Calculated properties

Task: estimate the MACE-MPA-0 (machine-learned potential) result for a neutral vanadium vacancy defect (14-fold site) in Ti4V9 (R-3m) (52-site supercell, μ_Ti at the Ti-rich limit) (remark: doubtful).
Answer: energy of formation 2.12 eV

Q: What does GGA-PBEsol give for Al-site Pt in FeAl (iron monoaluminide) (Pm-3m) (1 out of 16)?
A: The lattice constant a is 2.851 Å, the mean dopant–neighbour distance over the 8 closest atoms is 2.500 Å and the per-atom volume change ΔV/V0 is 0.662 %.

Task: estimate the r2SCAN+SOC result for AgCu3Mo2Pd10 (Amm2) (remark: doubtful: it includes the strain energy of another functional's geometry).
Answer: mixing energy relative to MoPd5Ag2 and MoPd5Cu2 in the I4/mmm structure 17.22 meV/atom

Q: What does DFT-LDA give for Sn-site Al (next to 3 S and 3 Se) in Pb3S4Se2Sn3 (P-1) (1 out of 9) (remark: doubtful: the cells may differ in a second way, such as a distortion that only some of them made, so their differences needn't come from the stated change)?
A: The computed largest energy gap near the Fermi level is 0.458 eV.

Task: estimate the SG4 result for neutral antisite As on the Sb sublattice (site 3 of 4) in Al3As4Ga5Sb4 (Cm) (supercell of 32 atoms).
Answer: computed gap between the highest occupied and lowest unoccupied levels 0.000 eV

Task: estimate the PBEsol+D3(BJ) result for Br4ClI3 (Imm2) (remark: doubtful: it includes the strain energy of another functional's geometry).
Answer: E_f -0.49 eV/atom

Q: What does HISS give for CaCsF2H (P4/mmm)?
A: The atomic volume is 18.7 Å3/atom.

Q: What does GGA-PBEsol give for Al-site Hg in AlH6IO4 (C2/c) (1 out of 4)?
A: The net spin magnetization integrated over the cell is 1 Bohr magnetons and the largest atomic spin magnetic moment is 0.215 Bohr magnetons.

Q: What does r2SCAN+rVV10 give for Co-site Mn in B2CoFeNi2 (Cm) (1 out of 6)?
A: The density of electronic states g(E) within roughly 0.4 eV on either side of the Fermi level is 0.637 states/eV per atom, the spin polarization P close to the Fermi level is -56.58 %, the net spin magnetization integrated over the cell is 28.11 Bohr magnetons and the largest atomic spin magnetic moment is 3.011 Bohr magnetons.

Task: estimate the SevenNet-l3i5 (machine-learned potential) result for the (100) surface of LaSc2Al2 (P4/mbm) (8.5 Å film).
Answer: surface energy per unit area 1.17 J/m²

Task: estimate the MACE-MPA-0 (machine-learned potential) result for CoCu5Pt4 (P-1).
Answer: atomic volume 13.5 Å3/atom

Task: estimate the r2SCAN+D3(BJ) result for a nanosheet of S2Se4Sn3 (C2/m) (N = 2 layers).
Answer: mean nearest-neighbour (NN) spacing 2.629 Å, thickness excluding van der Waals radii 9.435 Å and mean interlayer distance 6.190 Å

Q: What does r²SCAN give for a neutral Au vacancy defect in AuBa2Cu (Amm2) (supercell of 24 atoms)?
A: The largest host-atom relaxation distance is 0.275 Å.

Task: estimate the MS0 result for the (001) surface of MgRuO4 (P21/c) (7.5 Å film).
Answer: density of electronic states g(E) within roughly 0.2 eV on either side of the Fermi level 0.692 states/eV per atom

Q: What does rVV10 give for CaCuSn (P31m)?
A: The density of electronic states g(E) within roughly 0.4 eV on either side of the Fermi level is 0.475 states/eV per atom.

Q: What does TM give for Al-site Mn in γ-titanium aluminide (1 out of 16)?
A: The density of electronic states g(E) within roughly 0.4 eV on either side of the Fermi level is 0.846 states/eV per atom.

Q: What does r2SCAN+SOC give for Sc-site Lu in Cu6ScSi2 (P4/mmm) (1 out of 4) (remark: doubtful: it includes the strain energy of another functional's geometry)?
A: The substitution energy is -0.19 eV.

Q: What does GGA-PBEsol give for Pt5Pd2Zn (C2/m)?
A: The density of electronic states g(E) within roughly 0.4 eV on either side of the Fermi level is 0.990 states/eV per atom.

Q: What does r²SCAN give for a neutral Ti vacancy (12-fold site) in Ti2As (P31m) (54-atom cell)?
A: The mean radial displacement of the defect's first coordination shell (positive outward) is -0.073 Å and the largest host-atom relaxation distance is 0.406 Å.

Task: estimate the r²SCAN result for O-site Cl (site 2 of 3) in La2O6W (P21/c) (with 4.17% chlorine).
Answer: net spin magnetization integrated over the cell 1 Bohr magnetons

Q: What does GGA-PBEsol give for ZrMn6AlSn5 (P-6m2)?
A: The magnetic moment is 0.93 μ_B/atom.

Q: What does r²SCAN give for BeCdP4Si2 (I-4)?
A: The hole eff. mass (directional harmonic avg.) is 0.324 m_e, the G_Hill is 56.27 GPa, the Young's modulus E in the Hill approximation is 139.9 GPa, the elastic modulus C11 is 143.6 GPa, the elastic modulus C12 is 60.65 GPa and the elastic modulus C13 is 65.91 GPa.

Q: What does HSEsol give for a sheet of ZrSnS2Te2 (Pm) (5 layers) (remark: doubtful)?
A: The WF is 5.69 eV.

Q: What does HSE give for the (001) facet of Mg2Si (magnesium silicide) (Pnma) (12.0 Å slab)?
A: The computed VBM–CBM gap is 0.00 eV.
In experiments on bulk Mg2Si (antifluorite, Fm-3m), the band gap is 0.77 eV (0 K).